First-principles data

triclinic AgBr₄Cl (space group P1̄) by r2SCAN+rVV10 shifted to the HSE06 gap => refractive index at 589 nm (at 29° from b) 1.86, refractive index at 589 nm (at 47° from a) 2.75, refractive index at 589 nm (at 32° from c) 3.03
monoclinic La₆SnSe₃S₂ (space group C2/m) by r2SCAN+rVV10 => mean Bader charge (La) 1.55 e, mean Bader charge (Sn) -1.75 e, mean Bader charge (Se) -1.47 e, mean Bader charge (S) -1.58 e